Computed values

compound	symmetry	case	method	remark	formation energy [eV/atom]
monoclinic NiPdSiGe	Pm	(1+1) SL	DFT-PBE	-	-0.4
orthorhombic Nb3TaC2N2	Pmm2	(1+1) SL	LAK	doubtful: it includes the strain energy of another functional's geometry	-0.9
tetragonal In2CuAgSe4	I-4	-	PET-OMat-S (machine-learned potential)	-	-0.4
orthorhombic Ni2Pd2Pt2CoMn	Pmmm	(1+1) SL	DFT-PBE	doubtful: it includes the strain energy of another functional's geometry	-0.1
hexagonal MoZrN2	P-6m2	-	DFT-PBEsol	doubtful: it includes the strain energy of another functional's geometry	-1.3
trigonal WZrN2	P-3m1	(3+3) SL	DFT-PBEsol	-	-0.9
hexagonal Hf2SO	P-6m2	-	DFT-PBEsol	-	-1.9
tetragonal bismuth oxytelluride	I4/mmm	-	MACE-MPA-0 (machine-learned potential)	-	-1.0